Calculated properties

With SevenNet-l3i5 (machine-learned potential), we obtain for rhombohedral SnGe$_2$C$_5$ in #160 a formation enthalpy of 1.0 eV/atom.
Calculations on tetragonal InPd$_6$Zr in #123 with PET-OMat-S (machine-learned potential) yield a formation enthalpy of -0.7 eV/atom.
Calculations on orthorhombic ordered CdS$_{0.4}$Te$_{0.6}$ in #44 with optB88-vdW (remark: doubtful: it includes the strain energy of another functional's geometry) yield a formation enthalpy of -0.5 eV/atom.
Calculations on rhombohedral Pt$_2$Ti$_2$GeSi in #160 with DFT (PBEsol) yield a formation enthalpy of -0.9 eV/atom.
With DFT (PBEsol), we obtain for Ti₂WNbRu₄ in #123 a formation enthalpy of -0.3 eV/atom.
With hybrid DFT (HSE06), we obtain for rhombohedral Nb$_5$ZrN$_6$ in #155 (remark: doubtful: it includes the strain energy of another functional's geometry) a formation enthalpy of -1.3 eV/atom.
Calculations on trigonal Sn$_4$Ge$_7$Si in #156 with WC (remark: doubtful: it includes the strain energy of another functional's geometry) yield a formation enthalpy of 0.1 eV/atom.
Calculations on cubic TaO in #225 with MACE-MPA-0 (machine-learned potential) yield a formation enthalpy of -1.3 eV/atom.
With hybrid DFT (HSE06), we obtain for antiferroelectric NaCN a formation enthalpy of -0.2 eV/atom. In experiments on NaCN (III), the formation enthalpy is -90.7 kJ/mol (298.15 K, solution calorimetry).
Calculations on KNaIn2I3Br in Pm with PET-OMAD-S (machine-learned potential) yield a formation enthalpy of -1.0 eV/atom.
With PBEsol+D3(BJ), we obtain for monoclinic AgLi$_3$Ge$_2$O$_6$ in #4 (remark: doubtful: it includes the strain energy of another functional's geometry) a formation enthalpy of -1.7 eV/atom.
With DFT (r2SCAN), we obtain for tetragonal Cs$_2$SbO$_3$F in #107 a formation enthalpy of -1.9 eV/atom.
Calculations on tetragonal BiAlSr$_2$O$_6$ in #87 with SevenNet-0 (machine-learned potential) yield a formation enthalpy of -2.3 eV/atom.
Calculations on orthorhombic PtCa$_2$O$_4$ in #65 with WC (remark: doubtful: it includes the strain energy of another functional's geometry) yield a formation enthalpy of -2.1 eV/atom.
Calculations on Li2CdSiSeS2Te in P1 with DFT (r2SCAN) yield a formation enthalpy of -1.0 eV/atom.
With DFT (PBEsol), we obtain for rhombohedral Ga$_4$Cu$_2$Sc in #166 a formation enthalpy of -0.3 eV/atom.